DFT results

| Compound | Theory | Remark | Cahill-Pohl lower limit to the thermal conductivity at 300 K [W/m-K] | κ_min (Cahill-Pohl, high-T limit) [W/m-K] | Compressional wave velocity [km/s] | Transverse sound velocity [km/s] |
|---|---|---|---|---|---|---|
| amorphous tin gallium zinc oxide (Sn0.52Ga0.24Zn0.24O1.64) | r2SCAN+rVV10 | a learned potential made the glass | 1.0 | 1.1 | 5.37 | 2.75 |
| amorphous In50Hf30Ga20 oxide | r2SCAN+rVV10 | a learned potential made the glass | 0.85 | 0.93 | 4.58 | 2.33 |
| amorphous As-Se-Ge (31 at.% Se and 30 at.% Ge, balance As) | r2SCAN+rVV10 | a learned potential made the glass; its conductivities tend to be high | 0.36 | 0.37 | 2.83 | 1.56 |
| amorphous Ge-Se-Te-As (24 at.% Se, 24 at.% Te and 8 at.% As, balance Ge) | r2SCAN+rVV10 | a learned potential made the glass; its conductivities tend to be high | 0.33 | 0.34 | 2.71 | 1.50 |
| amorphous SiCaON (22.5 at.% Si, 21.6 at.% Ca, 34.1 at.% O and 21.8 at.% N) | r2SCAN+rVV10 | a learned potential made the glass | 1.2 | 1.4 | 6.80 | 3.76 |
| amorphous indium aluminum zinc oxide (In0.56Al0.24Zn0.2O1.4) | r2SCAN+rVV10 | a learned potential made the glass | 0.99 | 1.1 | 5.41 | 2.72 |
| amorphous Se-Ge (28 at.% Ge, balance Se) | r2SCAN+rVV10 | a learned potential made the glass; its conductivities tend to be high | 0.25 | 0.25 | 2.17 | 1.16 |
| amorphous Hf59Ti29Y12 oxide | r2SCAN+rVV10 | a learned potential made the glass | 0.99 | 1.1 | 5.12 | 2.70 |